Simulation summary

Q: What does DFT-r2SCAN give for LaScMgPt2 (I-4m2)?
A: The E_f is -1.05 eV atom⁻¹.

Q: What does DFT-r2SCAN give for Na₂SeS (P-6m2, No. 187)?
A: The E_f is -1.00 eV atom⁻¹.

Q: What does DFT-r2SCAN give for Cu₂US₄ (Imma, No. 74)?
A: The E_f is -0.86 eV atom⁻¹.

Task: estimate the r2SCAN+rVV10 result for CrTi₂Se₆ (C2/m, No. 12).
Answer: E_f -1.08 eV atom⁻¹

Q: What does DFT-r2SCAN give for NaHoWO₄(SeO₄) (I-4, No. 82)?
A: The E_f is -2.23 eV atom⁻¹.

Task: estimate the DFT-r2SCAN result for PdInF₆ (P-1, No. 2).
Answer: E_f -2.09 eV atom⁻¹

Q: What does DFT-r2SCAN give for SrScMg4 (F-43m)?
A: The E_f is 0.00 eV atom⁻¹.

Task: estimate the DFT-r2SCAN result for TiTaWIr (F-43m).
Answer: E_f -0.52 eV atom⁻¹